Compound; Symmetry; System; Method; Result
SrPdSb; I41md; Ca substituting for Sr, 1 in 10; vdW-DF-cx; N(E) within ~0.4 eV of E_F 0.445 states/eV per atom
Sn3Ge5Si4; Pm; -; PBEsol; "N(E) within ~0.4 eV of E_F 0.090 states/eV per atom; G_VRH 40.66 GPa; isotropic Young's modulus in the Voigt–Reuss–Hill (VRH) scheme 101.0 GPa; isotropic Poisson ratio (VRH) 0.242; empirical Vickers hardness estimate 6.140 GPa"